We ran LDA on YTiN2 (space group R-3m) and found that its formation energy from the elements is -2.0 eV/atom. We ran HISS on GaCd₂LiO₄ (space group I4̄2m) and found that its computed minimum direct energy gap is 3.339 eV and its hole conductivity effective mass (directional harmonic mean) is 0.925 m_e. We ran vdW-DF-cx on NbTaO₂Br₄I₂ (space group Cm) (uniaxial strain ∥ [001]: -0.8%) and found that its computed minimum direct energy gap is 0.950 eV. We ran r2SCAN on Zn₄BeSeTe₄ (space group Imm2) (biaxial ε∥ = -1.5%, (001) plane) (remark: without LO-TO splitting) and found that its ω_max(Γ) is 447 cm⁻¹. When W₃Ta (space group Immm) (biaxial ε∥ = -2%, (001) plane) is calculated with mBEEF, the V/N is 15 Å³ per atom. We ran PBEsol+D3 on Cs3F2Br (space group P-3m1) and found that its V/N is 31 Å³ per atom. When PtIr (space group I4₁/amd) is calculated with HSE06, the computed band-gap energy is 0.0 eV. We ran optB88-vdW on tellurium dioxide (space group C2) and found that its formation energy from the elements is -1.2 eV/atom. When TeO2 (P41212) is measured, the formation enthalpy is -77.58 kcal/mol (291 K). We ran WC on Al₃Sc₃N₂O₆ (space group C2/m) (remark: doubtful: it includes the strain energy of another functional's geometry) and found that its formation energy from the elements is -2.8 eV/atom. We ran PBEsol on Rh₂Ba₂Si₅Ge (space group Amm2) and found that its polycrystalline P-wave velocity is 5.256 km/s, its S-wave velocity of the polycrystalline material is 2.904 km/s and its Debye temperature from elastic constants is 360.4 K. When Zr₃Te₂ (space group I4/mmm) is calculated with optPBE-vdW, the V/N is 27 Å³ per atom. When IrNaF₆ (space group R3̄) (uniaxial strain ∥ [11̄00]: -1.5%) is calculated with r2SCAN, the total magnetic moment per atom is 0.2 μB per atom. We ran DD-r2SCANH on Rb2Li2SnO4 (space group C2/m) and found that its computed minimum direct energy gap is 6.193 eV. When ZnAu₂Sc (space group Fm3̄m) is calculated with PBEsol, the formation energy from the elements is -0.6 eV/atom. We ran r2SCAN on ZrHfGeP (space group R3m) and found that its DOS within ~0.2 eV of EF is 0.659 states/eV per atom, its average vF is 3.014 10⁵ m/s, its direction-averaged ωp is 3.013 eV, its bare in-plane plasma frequency ωp,ab is 3.183 eV, its ωp ∥ c is 2.639 eV and its ⟨ρλ⟩ (orientational average) is 17.02 10⁻¹⁶ Ω m². We ran r2SCAN on LaScGa4 (space group P6/mmm) and found that its V/N is 20 Å³ per atom. When Fr2CuF5 (space group P4/mmm) is calculated with r2SCAN, the V/N is 23 Å³ per atom. We ran PBEsol on NaKO₆At₂ (space group R3) (remark: doubtful) and found that its static dielectric constant is 27. When NaAgS (space group F-43m) is calculated with PBEsol, the Voigt–Reuss–Hill shear modulus is 20.50 GPa, the VRH-averaged elastic modulus E is 54.15 GPa, the elastic tensor component C11 is 80.69 GPa, the elastic tensor component C12 is 35.19 GPa and the elastic tensor component C44 is 19.12 GPa. We ran r2SCAN on CuGeBi (space group P3m1) and found that its formation energy from the elements is 0.2 eV/atom. When GaPt₆Mg (space group P4/mmm) is calculated with r2SCAN, the DOS within ~0.2 eV of EF is 0.669 states/eV per atom. We ran PBEsol on AlMo5 (space group Cmmm) and found that its V/N is 15 Å³ per atom. We ran r2SCAN+SOC on Mo₄Ta (space group I4/mmm) and found that its V/N is 16 Å³ per atom. We ran LDA on antiperovskite SnSr₃O (space group Pm3̄m) and found that its formation energy from the elements is -1.7 eV/atom.